With r2SCAN meta-GGA, we obtain for Bi$_2$Sn$_4$In$_5$ (C2/m, no. 12) a ΔH$_f$ of 0.1 eV/atom.

With r2SCAN meta-GGA, we obtain for CaCdAsH (R-3m) a ΔH$_f$ of -0.7 eV/atom.